DFT results

Cu2Ca2SbAs [P-6m2] by PET-OMAD-S (machine-learned potential) => bulk modulus B_0 60 GPa